Cl6Cs2Ge in Fm-3m (-1.5% equibiaxial strain in (001)) was studied in PET-MAD-S 1.6 (machine-learned potential), where its strain energy equals 1.010 meV/atom and its mean in-plane stress σ∥ (positive = tensile) equals -0.320 GPa.
Ba2ClP in R-3m (+1.5% equibiaxial strain in (10-10)) was studied in PBEsol (remark: doubtful), where its average ε∞ equals 5.769 and its isotropically averaged refractive index n(λ → ∞) equals 2.402.
Within PBE, CoNiRuSi6 in P3m1 is found to have a density of states N(E) averaged over approximately EF ± 0.2 eV of 0.359 states/eV per atom.
Within PBE0, Cl2F2Ti in Cmmm (+0.5% equibiaxial strain in (010)) is found to have a calculated lowest direct band-gap energy E_dir of 3.412 eV.
ordered Ge1.5Si1.5N4 in Pm (-0.5% uniaxial strain parallel to [100]) was studied in PBE+D3(BJ), where its calculated lowest direct band-gap energy E_dir equals 3.211 eV.
Within PBEsol, GeNiPdSi in Pm (+2.4% uniaxial strain parallel to [100]) is found to have a density of states N(E) averaged over approximately EF ± 0.2 eV of 0.299 states/eV per atom.
C2SnTi in R-3m (-3.6% equibiaxial strain in (0001)) was studied in revPBE, where its V/N equals 11 Å3/atom.
LuO8Ta2Y in P2 was studied in PBEsol, where its minimum optical phonon frequency ω_min at the Γ point (imaginary modes negative) equals 107.2 cm⁻¹, its average ε∞ equals 4.734 and its isotropically averaged refractive index n(λ → ∞) equals 2.176.